First-principles data

At the PBEsol + Boltzmann transport with a constant mean free path level, LaPt in Cmcm (DFT-r2SCAN optimised structure, a0 < c0 < b0) (remark: the same calculation in r2SCAN missed its lab check) shows an apparent carrier density from the size of the mean Hall coefficient at 295 K of 8.23 ×10²² cm⁻³ and a Hall mobility at 295 K per nm of mean free path of 0.667 cm²/(V s).

At the r2SCAN on HSE06 geometries level, an interstitial hydrogen atom next to a substitutional iron impurity at the gallium site in monoclinic Ga2O3 (charge +1, spin 5/2, on the Ga site with 6 O at a mean 2.00 Å, about Cs symmetry, nucleus: O with 3 Ga at 1.87 to 2.10 Å and 1 Fe at 1.97 Å, 1.97 Å from the atom with the most spin) shows a quadrupole coupling eQVzz/h of ¹⁷O of -2.38 MHz and a net spin on the atom (in its Voronoi cell) of 0.138 electrons.

At the PBE0-D3(BJ)//ωB97X-D3(BJ) level, dissociative electron ionization of gaseous (LiF)2 to LiF⁺, neutral LiF and 2 electrons (remark: not checked against measurements) shows a thermochemical threshold energy at 0 K of 13.48 eV.

At the HSE06 + transition-state theory with r2SCAN prefactors level, a-In2O3 with interstitial H (simulation cell of 180 atoms, sample ID 4) (remark: a learned potential made the glass; the activation energy is too high, to judge by measurements) shows a log10 of the defect's diffusivity in cm²/s (charge +1, at 100 °C) of -18.6, a log10 of the defect's diffusivity in cm²/s (charge +1, at 200 °C) of -14.9, a log10 of the defect's diffusivity in cm²/s (charge +1, at 300 °C) of -12.5 and a log10 of the defect's diffusivity in cm²/s (charge +1, at 400 °C) of -10.8.

According to B3LYP-D4/C-PCM with 12 explicit outer waters, [Ge(OH)5]- in aqueous media (trigonal-bipyramidal geometry, singlet state) has a mean bond length from Ge to hydroxide of 1.854 Å, a mean number of hydrogen bonds donated to the outer waters of 4.3 and a mean number of hydrogen bonds accepted from the outer waters of 6.3.

At the LAK on r2SCAN geometries level, an In atom (bonded to 6 O at 2.07 to 2.62 Å) in non-crystalline In–Ga–Zn oxide with [In]:[Ga]:[Zn] = 3:1:2 (defect-free, melt-quenched sample 6) (remark: such values missed their lab check, which had only other elements; a learned potential made the glass) shows a quadrupole coupling C_Q of ¹¹⁵In of -209 MHz.

According to DD-PBE0 on HSE06 geometries, a substitutional fluorine impurity at the oxygen site in alpha-Al2O3 (charge 0, spin 1/2, about C2 symmetry, nucleus: Al with 6 O at 1.86 to 1.99 Å, 3.51 Å from the atom with the most spin, mean of 2 alike) (remark: this charge is never the stable one; the isotropic part lacks core polarization) has an isotropic ²⁷Al hyperfine coupling a of 16.1 MHz and an axial ²⁷Al hyperfine coupling b (A∥ = a + 2b) of 0.60 MHz.

At the LAK on r2SCAN geometries level, an O atom (bonded to 1 In, 1 Ga and 1 Zn; 3.69 Å from the defect) at interstitial H (charge -1; as H on metal; nearest metals In at 1.8 Å, In at 2.9 Å, Zn at 3.3 Å, In at 3.4 Å and Zn at 3.5 Å) in low-density amorphous InGaZnO4 (5.24 g/cm³) (remark: such values missed their lab check; a learned potential made the glass; usually not the lowest form at this charge) shows a quadrupole coupling C_Q of ¹⁷O of 4.01 MHz.

According to harmonic transition-state theory on RPBE//rev-vdW-DF2, HCN_ad → CH_ad + N_ad on RhSi(011) (MnP-type, Si-terminated, axes b < a < c) has a log10 of the forward rate constant in s⁻¹ (200 °C) of -12.9, a log10 of the forward rate constant in s⁻¹ (300 °C) of -8.4, a log10 of the forward rate constant in s⁻¹ (400 °C) of -5.3, a log10 of the backward rate constant in s⁻¹ (300 °C, per site at unit coverages) of 3.3 and a log10 of the reaction probability per collision from the gas (300 °C) of -21.4.

According to DFT-HSE06, a substitutional hafnium impurity at the gallium site in GaAl7N8 in Cm (chemically ordered alloy) (remark: a further charge may be stable; this method missed its lab check) has a highest stable charge of 1 e and a lowest stable charge of 0.00 e.

According to DFT-PBEsol, the band of the symmetric Ge-Si stretch of SiH2 bonded to two Ge (one mode per cell) at the reacting site after the step SiH2(g) → SiH2* (at the two atoms of one dimer (bare Ge and bare Ge)) on clean 2×1-reconstructed Si(001) surface (simulation cell of 2.4 nm²) (remark: the product may have lower forms) has a harmonic wavenumber of 382 cm-1.

At the DFT-r2SCAN level, an O atom (neighbours Ga at 1.84 Å (which has 4 O), Ga at 1.84 Å (4 O), In at 2.20 Å (6 O)) in non-crystalline In–Ga–Zn oxide with [In]:[Ga]:[Zn] = 4:2:3 (defect-free, melt-quenched sample 3) (remark: not checked against measurements; a learned potential made the glass) shows an initial-state O 1s binding-energy shift (relative to its element's mean in the defect-free film) of 0.20 eV.

According to DFT-r2SCAN, N on O's site in amorphous In-Ga-Zn oxide (In:Ga:Zn = 1:1:2) (charge -1, as a nitride ion, with N bonded to Zn at 1.94 Å, Zn at 1.94 Å, In at 2.11 Å, In at 2.19 Å) (remark: a learned potential made the glass) has a highest harmonic wavenumber of the defect's atoms, with the host held of 651 cm-1 and a Bader charge of that N of -1.51 e.

According to r2SCAN+rVV10, the etch step (*Ge)3GeCl + HF(g) → (*Ge)2GeClF + *GeH (HF breaking the Ge-Ge back bond) on Ge(111), with one Cl on each top Ge atom (1.25 nm² cell) has a Ge-F distance at the transition state (a bond that the reaction forms) of 1.91 Å, a Ge-H distance at the transition state (a bond that the reaction forms) of 1.73 Å, a F-H distance at the transition state (a bond that the reaction breaks) of 1.17 Å, a Ge-Ge distance at the transition state (a bond that the reaction breaks) of 3.17 Å and a lower bound on the transition state's imaginary frequency of 650 cm-1.

According to transition-state theory on PBEsol with r2SCAN+rVV10's prefactor, an individual W atom on the (111) surface of Ag (remark: the same calculation in r2SCAN+rVV10 missed its lab check on barriers; only a scale, as the barrier is under 3 kT) has a rate per path of hopping in the easiest direction (25 °C) of 2.9e+11 s⁻¹, a rate per path of hopping in the easiest direction (100 °C) of 3.8e+11 s⁻¹, a rate per path of hopping in the easiest direction (250 °C) of 5.1e+11 s⁻¹ and a rate per path of hopping in the easiest direction (400 °C) of 5.9e+11 s⁻¹.

According to r2SCAN-D4//PBE0-D3(BJ), the gas-phase reaction Ge(NEtMe)4 + H2O → Ge(NEtMe)3(OH) + HNEtMe (remark: not checked against measurements) has a reaction enthalpy at 298 K of -24.1 kJ/mol.

At the r2SCAN+rVV10 level, the reaction MoCl5 → MoCl4* + Cl* at a full inhibitor layer of trimethoxy(propyl)silane (bound by Si(nPr)(OMe)3 → SiC5H13O2* + CH2O* + ½ H2; 2.0 per nm²), less one molecule per cell, on bare Mo(110) (1.54 nm² cell) shows a reacting Mo-Cl distance at the transition state (shorter of two) of 2.48 Å and a reacting Mo-Cl distance at the transition state (longer of two) of 3.24 Å.

At the harmonic transition-state theory on r2SCAN+rVV10//rev-vdW-DF2 level, the reaction Mo(CO)5* → Mo(CO)4* + CO* on Si-terminated Mo3Si(110) (remark: the same calculation in rev-vdW-DF2 missed its lab check on barriers; a bond is so stretched that an adsorbate may be little more than its pieces; the saddle is mainly another motion than the bond's breaking) shows a log10 of the forward rate constant in s⁻¹ (200 °C) of 10.0, a log10 of the forward rate constant in s⁻¹ (300 °C) of 10.5 and a log10 of the forward rate constant in s⁻¹ (400 °C) of 10.9.

According to PBE0-D3(BJ)//ωB97X-D3(BJ), gaseous Ni(EtCp)(OH) (name: (ethylcyclopentadienyl)(hydroxo)nickel) (remark: the singlet is spin-contaminated, so the true gap is probably about twice this) has an electronic energy of the singlet relative to the triplet of 0.46 eV.

According to HSE06 on r2SCAN geometries, a Zn atom (bonded to 4 O; to 5 O without the defect; 1.90 Å from the defect) at an O vacancy (charge 0; the missing O was bonded to 3 In and 1 Zn; nearest metals Zn at 1.9 Å, In at 2.0 Å, In at 2.1 Å, In at 2.3 Å and In at 3.7 Å) in amorphous In-Ga-Zn oxide (In:Ga:Zn = 4:1:1) (remark: such values missed their lab check; a learned potential made the glass; it may ionize in a larger cell; the sign means little, as η is near 1) has a quadrupole coupling C_Q of ⁶⁷Zn of 24.8 MHz.

According to DFT-HSE06, an interstitial hydrogen atom next to a substitutional iron impurity at the gallium site in GaN (0 charge state, spin-2, near-Cs symmetry) has a net spin on all the Fe atoms of 3.58 electrons, a net spin on all the Ga atoms of 0.07 electrons, a net spin on all the H atoms of 0.01 electrons and a net spin on all the N atoms of 0.34 electrons.

At the rev-vdW-DF2 level, the reaction HCOOH* → COOH* + H* on Ir(111) precovered with 11.6 F per nm² (1.03 nm² cell) (remark: this method missed its lab check on clean surfaces' barriers; any barrier to entering the layer is left out) shows an energy of the transition state relative to the gas-phase reactant of -0.89 eV.

According to PBE0-D3(BJ)//ωB97X-D3(BJ), the fragmentation of SbS into antimony and sulfur atoms in the vapor phase (remark: not checked against measurements) has a bond dissociation energy at 0 K of 3.65 eV.

At the rev-vdW-DF2 level, Al(CH3CH(CH2)CH3)2Cp adsorbed on Al-terminated RuAl(100) shows a shortest bond from adsorbate Al to surface Al of 2.51 Å, a shortest bond from adsorbate Al to surface Ru of 2.79 Å, a shortest bond from adsorbate C to surface Al of 2.10 Å, a longest Al-C bond length within the adsorbate of 2.35 Å and a longest C-C bond length within the adsorbate of 1.58 Å.